DFT results

r²SCAN+rVV10 run on isolated W adatom on Ru(101̄0) (remark: this method missed its lab check on barriers; the slab's magnetism may be an artefact) finished: hopping diffusion barrier E_hop along the lowest-barrier direction = 0.517 eV, hopping diffusion barrier E_hop along the next-easiest direction after the easiest = 1.472 eV, adatom–substrate atom exchange barrier = 1.553 eV
r²SCAN+rVV10 run on individual ruthenium atom adsorbed on the (110) surface of copper under an equibiaxial compressive strain of 3% (remark: not checked against measurements; the adatom is metastable, as it's lower once it enters or rearranges the surface) finished: hopping diffusion barrier E_hop along the lowest-barrier direction = 0.431 eV, hopping diffusion barrier E_hop along the next-easiest direction after the easiest = 1.862 eV, adatom–substrate atom exchange barrier = 0.242 eV